Computed values

Q: What does r2SCAN shifted to the HSE06 gap give for CaCuCrSe3 (P21/m)?
A: The n (λ = 589 nm, E at 7° to a) is 3.42, the index of refraction for b-polarized light (589 nm) is 3.76 and the refractive index approximately perpendicular to (001) at a wavelength of 589 nm is 3.96.

Q: What does r2SCAN shifted to the HSE06 gap give for orthorhombic Ag1 Sc1 Se3 Sr1 (Pnma, #62)?
A: The refractive index along the a axis at 589 nm is 2.90, the index of refraction for b-polarized light (589 nm) is 2.98 and the real part of the refractive index for E ∥ c at 589 nm is 3.05.

Q: What does r2SCAN shifted to the HSE06 gap give for trigonal Na2SO3 (disodium sulfite) (P-3, #147)?
A: The ordinary-ray index of refraction at a wavelength of 589 nm is 1.65 and the real part of the refractive index for E ∥ c at 589 nm is 1.56.
As measured, it has a refractive index of 1.565 (hexagonal, at 589 nm, in the basal plane) and a refractive index of 1.515 (at 589 nm, along c, 298 K).

Q: What does r2SCAN shifted to the HSE06 gap give for monoclinic Li1 O6 Sr2 Tc1 (P2_1/c, #14)?
A: The n (λ = 589 nm, E at 4° to a) is 2.79, the refractive index approximately perpendicular to (001) at a wavelength of 589 nm is 2.80 and the index of refraction for b-polarized light (589 nm) is 2.81.

Q: What does r2SCAN shifted to the HSE06 gap give for La6MoO12 (R-3)?
A: The ordinary-ray index of refraction at a wavelength of 589 nm is 2.20 and the real part of the refractive index for E ∥ c at 589 nm is 2.14.

Task: estimate the r2SCAN shifted to the HSE06 gap result for monoclinic Ba2 O5 Te1 (C2, #5).
Answer: index of refraction for b-polarized light (589 nm) 1.72, n (λ = 589 nm, E at 11° to a) 1.77 and refractive index n for 589 nm light polarised at 22° to the c axis 1.79

Q: What does r2SCAN+rVV10 shifted to the HSE06 gap give for K2CaCu2Br6 (C2/m)?
A: The refractive index n for 589 nm light polarised at 11° to the c axis is 1.80, the index of refraction for b-polarized light (589 nm) is 1.83 and the n (λ = 589 nm, E at 20° to a) is 1.84.

Task: estimate the r2SCAN shifted to the HSE06 gap result for monoclinic Hg2WO4 (mercury(I) tungstate) (C2/c, #15).
Answer: index of refraction for b-polarized light (589 nm) 2.31, refractive index n for 589 nm light polarised at 30° to the c axis 2.43 and n (λ = 589 nm, E at 55° to a) 2.83

Task: estimate the r2SCAN+rVV10 shifted to the HSE06 gap result for SrHAt (P4/nmm).
Answer: ordinary-ray index of refraction at a wavelength of 589 nm 2.22 and real part of the refractive index for E ∥ c at 589 nm 2.24

Q: What does r2SCAN shifted to the HSE06 gap give for orthorhombic BaCu2Ge3O9·H2O (Cmcm, #63)?
A: The refractive index along the a axis at 589 nm is 1.87, the index of refraction for b-polarized light (589 nm) is 1.86 and the real part of the refractive index for E ∥ c at 589 nm is 1.81.

Q: What does r2SCAN+rVV10 shifted to the HSE06 gap give for C11H12N2O2 (P-1)?
A: The index of refraction at 48° to the b-axis for a wavelength of 589 nm is 1.56, the refractive index n for 589 nm light polarised at 50° to the c axis is 1.85 and the n (λ = 589 nm, E at 44° to a) is 1.98.

Q: What does r2SCAN shifted to the HSE06 gap give for Li3SmDy2S6 (C2/m)?
A: The index of refraction at 589 nm for light polarized perpendicular to the ab-plane is 2.37, the refractive index along the a axis at 589 nm is 2.49 and the index of refraction for b-polarized light (589 nm) is 2.49.

Task: estimate the r2SCAN+U shifted to the HSE06 gap result for tetragonal O6 Ta1 V1 Zr1 (P4_2nm, #102).
Answer: ordinary-ray index of refraction at a wavelength of 589 nm 2.17 and real part of the refractive index for E ∥ c at 589 nm 2.26

Task: estimate the r2SCAN shifted to the HSE06 gap result for orthorhombic Ca1 Nb2 S4 (Pbcm, #57).
Answer: refractive index along the a axis at 589 nm 5.25, index of refraction for b-polarized light (589 nm) 3.13 and real part of the refractive index for E ∥ c at 589 nm 5.07

Q: What does r2SCAN+rVV10 shifted to the HSE06 gap give for triclinic C16H26O2S2 (P-1, #2)?
A: The refractive index n for 589 nm light polarised at 34° to the c axis is 1.63, the n (λ = 589 nm, E at 14° to a) is 1.75 and the index of refraction at 38° to the b-axis for a wavelength of 589 nm is 1.86.

Task: estimate the r2SCAN shifted to the HSE06 gap result for Zn2InGaO5 (Cm).
Answer: refractive index approximately perpendicular to (001) at a wavelength of 589 nm 1.98, index of refraction for b-polarized light (589 nm) 1.99 and n (λ = 589 nm, E at 3° to a) 2.00

Task: estimate the r2SCAN shifted to the HSE06 gap result for orthorhombic Na5AlO4 (pentasodium aluminate) (Pmmn, #59).
Answer: refractive index along the a axis at 589 nm 1.58, index of refraction for b-polarized light (589 nm) 1.60 and real part of the refractive index for E ∥ c at 589 nm 1.58

Q: What does r2SCAN shifted to the HSE06 gap give for monoclinic H2 O4 Tm1 Y1 (Pm, #6)?
A: The index of refraction at 589 nm for light polarized perpendicular to the ab-plane is 1.82, the index of refraction for b-polarized light (589 nm) is 1.86 and the refractive index along the a axis at 589 nm is 1.86.

Task: estimate the r2SCAN shifted to the HSE06 gap result for NaAg5F8 (C2).
Answer: refractive index n for 589 nm light polarised at 3° to the c axis 3.07, refractive index at 589 nm nearly normal to the bc plane 0.88 and index of refraction for b-polarized light (589 nm) 2.78

Q: What does r2SCAN+rVV10 shifted to the HSE06 gap give for monoclinic Ac1 K1 O3 Pb1 (P2_1/m, #11)?
A: The n (λ = 589 nm, E at 14° to a) is 2.06, the refractive index n for 589 nm light polarised at 10° to the c axis is 2.16 and the index of refraction for b-polarized light (589 nm) is 2.18.

Q: What does r2SCAN shifted to the HSE06 gap give for monoclinic As2 Ca1 O8 Zr1 (C2/m, #12)?
A: The index of refraction for b-polarized light (589 nm) is 1.76, the n (λ = 589 nm, E at 13° to a) is 1.79 and the refractive index n for 589 nm light polarised at 13° to the c axis is 1.80.

Q: What does r2SCAN+rVV10 shifted to the HSE06 gap give for triclinic Br6 In1 Na1 Sn2 (P1, #1)?
A: The refractive index n for 589 nm light polarised at 8° to the c axis is 2.20, the refractive index at 589 nm nearly normal to the bc plane is 2.24 and the index of refraction at 28° to the b-axis for a wavelength of 589 nm is 2.36.

Q: What does r2SCAN+rVV10 shifted to the HSE06 gap give for triclinic C3H10Cl2N2O4 (P-1, #2)?
A: The n (λ = 589 nm, E at 50° to a) is 1.57, the index of refraction at 27° to the b-axis for a wavelength of 589 nm is 1.59 and the refractive index n for 589 nm light polarised at 34° to the c axis is 1.63.

Q: What does r2SCAN+U+rVV10 shifted to the HSE06 gap give for RaCoCl4 (I41/amd)?
A: The ordinary-ray index of refraction at a wavelength of 589 nm is 1.66 and the real part of the refractive index for E ∥ c at 589 nm is 1.69.